Simulation summary

With r²SCAN+U+V, we obtain for Na2MnSnS4 in P2/m (element: Mn) a mean U by linear response in r2SCAN of 5.43 eV and a mean V to the ligands by linear response in r2SCAN of 0.34 eV.